Calculated properties

With transition-state theory on rev-vdW-DF2//r²SCAN+rVV10 (no better than guessing on published processes), we obtain for the initial uptake of MoCl5 after the inhibitor trichloro(propyl)silane (100 Pa; a layer with a one-molecule gap in each cell wherever it stays) on bare Mo(110) versus amorphous Si3N4 with 4.3 NH2 and 4.3 NH per nm² (precursor at 10 Pa) (remark: this method missed its lab check on sticking probabilities; first steps on ideal surfaces, not a film's selectivity; one patch of a glass that a learned potential made; the slab has a lower form; this approach missed its lab check on selectivity; uptake on Mo(110) may be too high; uptake on Si3N4 is rough) a lg of the substrate-to-substrate uptake rate ratio, Mo(110) divided by Si3N4, T = 250 °C of 12.4.